compound & system & method & remark & result \\
\hline
H$_3$PO$_4$-driven scission of the Ge–O bond of Ge(GeH$_3$)$_3$–OGeH$_3$, a cluster model of native germanium oxide, in aqueous solution & plus 3 explicit H2O, etchant conc. 1 M, proceeding associatively & LC-ωPBE-D3(BJ)/SMD//B3LYP-D4 & this method missed its lab check; the change with temperature is unreliable & log10 of the reaction rate per bond in 1/s from the Eyring equation at 80 °C with 1 M etchant 3.4; log10 of the reaction rate per bond in 1/s from the Eyring equation at 160 °C with 1 M etchant 3.4 \\
wet-etch step in which H$_3$PO$_4$ and H$_3$O⁺ in water jointly break the Si-N bond of the SiCN cluster model Si(CH$_2$SiH$_3$)(OH)$_2$-NHSiH$_3$ & explicit solvation by 3 extra waters, 1 molar etchant in preassociated form, associative channel & LC-ωPBE-D3(BJ)/SMD//B3LYP-D4 & this method missed its lab check; the change with temperature is unreliable; ωB97M-V's Si-N barriers are far below those from measured etch rates & log10 k (Eyring, per bond, k in s⁻¹, 80 °C, 1 M preassociated etchant) 4.5; log10 k (Eyring, per bond, k in s⁻¹, 160 °C, 1 M preassociated etchant) 3.8 \\
Ga–O bond cleavage in Ga(OH)F(H$_2$O)-OGa(OH)$_2$(H$_2$O) (a cluster model of Ga$_2$O$_3$) by H$_2$O$_2$ in aqueous solution with the reagent's O–O bond left intact & 3 extra explicit H2O, [etchant] = 1 M, incoming ligand coordinates to the metal first & r2SCAN-D4/SMD//B3LYP-D4 & this method missed its lab check; the change with temperature is unreliable; the metal has fewer neighbors than in many solids, so may react far more easily than its film; the metal may hold too few waters; ωB97M-V's barriers on metals are below measured ones; forms with a further bridge, which can be much lower, were left out & log10 of the reaction rate per bond in 1/s from the Eyring equation at 80 °C with 1 M etchant 7.5 \\
aqueous-phase Si-O bond breaking of the silylated oxide or low-k film cluster model Si(CH$_2$Cl)(CH$_3$)$_2$-OSiH$_3$ by HF and H$_3$O⁺ together & 3 extra explicit H2O, [preassociated etchant] = 1 M, direct route, no adduct & ωB97M-V/C-PCM//B3LYP-D4 & this method missed its lab check; the change with temperature is unreliable & log10 k (Eyring, per bond, k in s⁻¹, 80 °C, 1 M preassociated etchant) -2.1 \\
Si(OH)$_3$–NHSi(CH$_3$)$_3$ + H2O (aqueous Si–N cleavage assisted by H$_3$PO$_4$, SiCN cluster model) & plus 3 explicit H2O, etchant conc. 1 M, proceeding associatively & PBE0-D3(BJ)/SMD//B3LYP-D4 & this method missed its lab check; the change with temperature is unreliable; ωB97M-V's Si-N barriers are far below those from measured etch rates & log10 of the reaction rate per bond in 1/s from the Eyring equation at 80 °C with 1 M etchant 6.3; log10 of the reaction rate per bond in 1/s from the Eyring equation at 160 °C with 1 M etchant 5.8 \\
the aqueous cleavage of the Si-O bond of Si(NH2)(OH)2-OSiH3 (a cluster model of silicon oxynitride) by HF with HCl & 3 further explicit waters, etchant at 1 mol/L, its parts already together, associative path & LC-ωPBE-D3(BJ)/SMD//B3LYP-D4 & this method missed its lab check; the change with temperature is unreliable; probably overstates the barrier, as another protonated group would leave first & log10 k (Eyring, per bond, k in s⁻¹, 80 °C, 1 M preassociated etchant) 6.7 \\
H2F3⁻-mediated Si–N bond breaking in the Si(OH)3-NHSi(OH)3 cluster model of silicon nitride in water & 3 additional explicit water molecules, 1 M etchant, associative mechanism & PBE0-D3(BJ)/SMD//B3LYP-D4 & this method missed its lab check; the change with temperature is unreliable; ωB97M-V's Si-N barriers are far below those from measured etch rates & log10 of the reaction rate per bond in 1/s from the Eyring equation at 80 °C with 1 M etchant 5.1 \\
the aqueous cleavage of the Ti-O bond of TiF3-OTi(OH)3 (a cluster model of TiO2) by HCl & 3 further explicit waters, etchant at 1 mol/L, its parts already together, a path on which the metal first binds the new group & PBE0-D3(BJ)/SMD//B3LYP-D4 & this method missed its lab check; the change with temperature is unreliable; the metal has fewer neighbors than in many solids, so may react far more easily than its film; the metal may hold too few waters; ωB97M-V's barriers on metals are below measured ones; forms with a further bridge, which can be much lower, were left out & log10 k (Eyring, per bond, k in s⁻¹, 80 °C, 1 M preassociated etchant) 4.1 \\
aqueous cleavage of the Si-O bond of Si(OH)3-OAs(OH)2 (a cluster model of arsenic-doped oxide) by OH⁻ with N(CH3)4⁺ & explicit solvation by 3 extra waters, 1 molar etchant in preassociated form, associative channel & LC-ωPBE-D3(BJ)/SMD//B3LYP-D4 & this method missed its lab check; the change with temperature is unreliable & log10 k (Eyring, per bond, k in s⁻¹, 80 °C, 1 M preassociated etchant) 6.5 \\
aqueous-phase rupture of the Ta–N linkage in TaO(OH)$_2$-NHTaO(OH)$_2$, a molecular model of surface-oxidised tantalum nitride, by H$_2$O$_2$ whose O–O bond stays unbroken & 3 extra explicit H2O, [etchant] = 1 M, incoming ligand coordinates to the metal first & r2SCAN-D4/SMD//B3LYP-D4 & this method missed its lab check; the change with temperature is unreliable; the metal has fewer neighbors than in many solids, so may react far more easily than its film; the metal may hold too few waters; ωB97M-V's barriers on metals are below measured ones; forms with a further bridge, which can be much lower, were left out & log10 of the reaction rate per bond in 1/s from the Eyring equation at 80 °C with 1 M etchant 7.0 \\
breaking of the Ge-O bond in a cluster model of SiGe oxide, Ge(OH)$_3$-OSiH$_3$, on reaction with HF in the aqueous phase & cluster-continuum, 1 added explicit waters, etchant at 1 M, addition–elimination via an adduct & LC-ωPBE-D3(BJ)/SMD//B3LYP-D4 & this method missed its lab check; the change with temperature is unreliable & log10 of the reaction rate per bond in 1/s from the Eyring equation at 80 °C with 1 M etchant 3.9 \\
Zr–N bond scission by HF(aq) in the Zr(OH)$_3$-NHZr(OH)$_3$ cluster model of an oxidized Zr nitride surface & 3 extra explicit H2O, [etchant] = 1 M, incoming ligand coordinates to the metal first & LC-ωPBE-D3(BJ)/SMD//B3LYP-D4 & this method missed its lab check; the change with temperature is unreliable; the metal has fewer neighbors than in many solids, so may react far more easily than its film; the metal may hold too few waters; ωB97M-V's barriers on metals are below measured ones; forms with a further bridge, which can be much lower, were left out & log10 of the reaction rate per bond in 1/s from the Eyring equation at 80 °C with 1 M etchant 4.2 \\